PBEsol run on Hf₂TiSe₂Te₄, neutral hafnium vacancy in a sheet, 27-atom host supercell (remark: doubtful) finished: WF = 4.85 eV
SG4 run on W₂Al, (112̄0)-oriented slab, ~13 Å thick ({110} of the parent cubic lattice), outermost Al replaced by Ge finished: WF = 4.64 eV
PBEsol run on tetragonal YNi₂SiP(100) slab (I4mm, No. 107), thickness t = 3.9 Å finished: WF = 4.10 eV
r²SCAN+SOC run on tetragonal In₁₀Sn₄Bi(100) slab (I4/m, No. 87), thickness t = 11.2 Å finished: WF = 4.15 eV
PBEsol run on VIrGa, (101̄0)-oriented slab, roughly 12 angstroms thick, using the ordered phase's crystallographic axes, outermost gallium atoms replaced by silicon finished: WF = 4.64 eV
r2SCAN run on Bi2Te3-type In2Te3 (R-3m), sheet, 1 layer finished: WF = 5.60 eV
rMS-RPBEl run on CoSe (R-3m), sheet, 2 layers finished: WF = 4.26 eV
r²SCAN+D3(BJ) run on monoclinic HfSnS₂Te₂ (P2/m, No. 10), freestanding sheet, 2-layer slab (remark: doubtful) finished: WF = 5.45 eV
PBEsol run on orthorhombic Nb₂Co₃Cu(010) slab (Ama2, No. 40), thickness t = 8.2 Å finished: WF = 4.32 eV
r2SCAN run on trigonal LaGa₂Ge₂(112̄0) slab (P3̄m1, No. 164), thickness t = 8.8 Å finished: WF = 3.71 eV
r²SCAN+SOC run on tetragonal SrIr₄Ga₂Ge₄(001) slab (I4̄2m, No. 121), thickness t = 4.5 Å finished: WF = 4.86 eV
PBEsol run on tetragonal Y₂CoAl(110) slab (P4/mmm, No. 123), thickness t = 7.2 Å finished: WF = 3.59 eV
EV93 run on hexagonal VMoN₂(112̄0) slab (P6̄m2, No. 187), thickness t = 5.6 Å finished: WF = 3.80 eV
r²SCAN+SOC run on hexagonal YAu₂In(112̄0) slab (P6₃/mmc, No. 194), thickness t = 9.4 Å finished: WF = 4.14 eV
r²SCAN-L run on Zr₂CuZn₆, (0001)-oriented slab, roughly 11 angstroms thick, using the ordered phase's crystallographic axes, outermost zinc atoms replaced by mercury finished: WF = 4.41 eV
HISS run on tetragonal LaRh₂P₂(100) slab (P4/nmm, No. 129), thickness t = 6.2 Å finished: WF = 3.79 eV
r²SCAN+SOC run on hexagonal Y₃ZnGa₃Ge₂(101̄0) slab (P6̄2m, No. 189), thickness t = 6.1 Å finished: WF = 3.00 eV
r2SCAN run on Pt2Cu5 (C2/c), (001) surface, 13.6 Å film finished: WF = 4.68 eV
PBEsol run on WAlO4 (P21/c), (010) surface, 4.5 Å film finished: WF = 4.61 eV
HSE06 run on trigonal Ru₂Co(0001) slab (P3̄m1, No. 164), thickness t = 12.6 Å (remark: doubtful) finished: WF = 5.29 eV
LDA run on HfZrSn (P4/nmm), (100) surface, 10.2 Å film finished: WF = 4.11 eV
HSE06 run on orthorhombic MnNiGe (Pnma), (010) surface, 5.4 Å film finished: WF = 4.65 eV
WC run on Au6Ag5In, (001) film, about 12 Å thick ({110} on the underlying tetragonal axes), with Cu for the outermost Au finished: WF = 4.07 eV
r2SCAN run on tetragonal Hf₄CuZn₃(110) slab (P4/mmm, No. 123), thickness t = 9.1 Å finished: WF = 4.28 eV
PBEsol run on Co₄Cu, (110)-oriented slab, ~12 Å thick ({210} of the parent cubic lattice), outermost Co replaced by Pt finished: WF = 4.98 eV
HSE12s run on monoclinic Sc₅SnTe₅(100) slab (C2/m, No. 12), thickness t = 6.1 Å finished: WF = 3.99 eV
r2SCAN run on V5Mn6Ge (Cmmm), (010) surface, 6.0 Å film (remark: doubtful) finished: WF = 4.62 eV
LDA run on orthorhombic RbKPt₂O₄(010) slab (Amm2, No. 38), thickness t = 4.7 Å (remark: doubtful) finished: WF = 3.00 eV
N12 run on tetragonal Y₄AsTe₃(100) slab (I4/mmm, No. 139), thickness t = 12.0 Å finished: WF = 2.85 eV
GAM run on rhombohedral YNi₄ZnSn₂(112̄0) slab (R3̄m, No. 166), thickness t = 4.2 Å finished: WF = 4.07 eV
PBEsol run on orthorhombic MoInO₄(010) slab (Cmmm, No. 65), thickness t = 6.8 Å (remark: doubtful: the cell isn't fully relaxed) finished: WF = 4.75 eV
PBEsol run on D019 WIr3 (P63/mmc), (10-10) surface, 14.3 Å film finished: WF = 5.13 eV